{"compound": "aqueous-phase [Hf(C2O4)(H2O)6]2+", "system": "square antiprismatic, singlet, ligand bound by 2 carboxyl O; ligand, in any protonation state: oxalate", "method": "B3LYP-D4/C-PCM with 12 explicit outer waters", "mean Hf–O_carboxyl distance [Å]": 2.181, "average Hf–O_w bond distance [Å]": 2.233, "n_HB donated to outer-shell waters": 10, "number of hydrogen bonds accepted from outer-sphere water molecules": 2}
{"compound": "water-solvated [Hf(C3H2O4)(OH)2(H2O)4] complex", "system": "dodecahedral, singlet, ligand bound by 2 carboxyl O; ligand, in any protonation state: malonate", "method": "B3LYP-D4/C-PCM with 12 explicit outer waters", "mean Hf–O_carboxyl distance [Å]": 2.167, "average Hf–O(hydroxide) bond length [Å]": 2.101, "average Hf–O_w bond distance [Å]": 2.341, "n_HB donated to outer-shell waters": 9, "number of hydrogen bonds accepted from outer-sphere water molecules": 8}